HSE06 predicts that Mg3Zn3S4Se2 (P3m1) has a formation energy per atom of -1.2 eV/atom.

r2SCAN+D3(BJ) gives C6H8As2 (P21/c) (at 8 GPa) an a-axis lattice constant of 5.118 Å, a b-axis lattice constant of 4.613 Å, a lattice constant c of 11.83 Å, a crystal density of 2.953 g/cm³, a mean nearest-neighbor separation of 1.218 Å and a minimum first-shell coordination distance d_min of H of 1.083 Å.

PBEsol predicts that PbO2 (I41/amd) (+2% biaxial strain in the (100) plane) has a DOS within ~0.2 eV of EF of 0.677 states/eV per atom, a strain energy Es of 7.264 meV atom⁻¹ and a mean in-plane stress (negative in compression) of 3.395 GPa.

AM05 predicts that Nb2C (P-3m1) (biaxial ε∥ = +2.25%, (10-10) plane) has a V/N of 14 Å^3/atom.

PBEsol predicts that Cs2Pt4SeS5 (Cm) has an electron effective mass of 0.47 m_e.

HSE06 gives Al7P4Sb3 (R3m) a calculated Eg (direct) of 1.141 eV.

HSE06 predicts that VBAsO (P4/nmm) has a total magnetic moment per atom of 0.7 μ_B/atom.

r²SCAN gives RuCuZn2 (P4/mmm) a DOS within ~0.4 eV of EF of 0.577 states/eV per atom and a relative energy vs. Fm-3m ordering of 16.86 meV atom⁻¹.

OFR2 predicts that SrMgPt4Sn2 (R-3m) has a DOS within ~0.2 eV of EF of 0.348 states/eV per atom.

r²SCAN gives Ru2CoNiAl4 (P4mm) a crystal density of 7.128 g/cm³, a mean nearest-neighbor separation of 2.513 Å, an a-axis lattice constant of 2.940 Å, a lattice constant c of 11.53 Å and a Co-site bond length averaged over the 14 nearest neighbours of 2.670 Å.

PET-OMat-S+D3(BJ) (machine-learned potential) predicts that monoclinic Ba2BiTaO6 (-3% [010] uniaxial strain) has a strain energy Es of 6.745 meV atom⁻¹ and a uniaxial stress (+ tensile, − compressive) of -4.577 GPa.

mBEEF gives CeNiAl2 (Cmcm) a total magnetic moment per atom of 0.2 μ_B/atom.